Compound & Space group & Method & Result \\
\hline
Sn$_2$Ga$_2$Zn & P4/mbm & r2SCAN & calculated band gap 0.00 eV \\
IrNiGe$_2$ & Pmn2$_1$ & r2SCAN & unscreened plasma energy of free electrons 3.64 eV; least unscreened plasma energy over polarisations 2.46 eV; lowest plasmon 20.17 eV; sunlight absorbed by an opaque piece 48 %; daylight through a 10 nm film 24 %; width of hyperbolic range 0.12 eV \\